First-principles data

Compound; Space group; System; Method; Result
hexagonal WFeP₂; P6₃/mmc; -; PBEsol+SOC; density of states within about 0.4 eV of the Fermi level 0.700 states/eV per atom
orthorhombic SnGaPtBaGe; Aem2; SL with (m, n) = (1, 1); DFT-PBEsol; computed band gap 0.0 eV
tetragonal ZnMgSi; P4₂/mmc; SL with (m, n) = (1, 1); MN12-SX; computed band gap 0.0 eV
Ti2Ta2Ru2Co3Ni3; R3m; 1 + 1 superlattice; MACE-MPA-0 (machine-learned potential); "shear modulus (Hill average) 75.34 GPa; Young's modulus (Hill average) 202.3 GPa; elastic constant C11 324.7 GPa; elastic constant C12 164.6 GPa; elastic constant C13 158.6 GPa; elastic constant C33 316.6 GPa"
tetragonal CuLiSrO₂; P4̄m2; SL with (m, n) = (2, 2); vdW-DF2; mean electron mass 0.71 electron masses
orthorhombic GaKOS; Pmm2; -; PBEsol+D3(BJ); density of states within about 0.4 eV of the Fermi level 0.084 states/eV per atom
tetragonal Fe₃PdPt; I4mm; -; DFT-PBEsol; "density 12.16 g/cm³; mean distance to the nearest neighbour 2.488 Å; lattice constant a 2.827 Å; lattice constant c 16.03 Å; mean distance from Fe to its 11 nearest neighbours 2.572 Å"
MnFeW2P4; P-6m2; 2 + 2 superlattice; PBEsol+DMFT; "largest lasting moment of a d shell in the paramagnet 1.414 μB; largest instantaneous moment of a d shell 2.284 μB; mass enhancement of the quasiparticles 2.401"